Calculated properties

We ran a mean-field microkinetic model on optB88-vdW//rev-vdW-DF2 (worse than guessing on published processes) on thermal ALD of NiSi on Ni/Si-terminated NiSi(111) from Ni(CO)4, then SiH3N(CH3)2 (doses: 10 Pa for 2 s then 100 Pa for 10 s, with 5 s purges) (remark: this model missed its lab check; growth from the precursor alone may be false; the model has no sink for the precursor's carbon, so any that stays limits growth; saturation is unsure, as dense layers rebuild the surface; no growth of NiSi, with solid C favoured; that may be false, as this functional puts deposition too far uphill; not yet steady) and found that its net Ni gain per ALD cycle at a substrate temperature of 100 °C is 0.00 atoms/nm², its net Si gain per ALD cycle at a substrate temperature of 100 °C is 0.0053 atoms/nm², its net Ni gain per ALD cycle at a substrate temperature of 200 °C is 0.00 atoms/nm² and its net Si gain per ALD cycle at a substrate temperature of 200 °C is 0.0052 atoms/nm².